| crystal | symmetry | functional | lowest optical phonon at the zone centre (negative if imaginary) [cm⁻¹] |
|---|---|---|---|
| WOCl₄ | I4 | r2SCAN+rVV10 | 85.29 |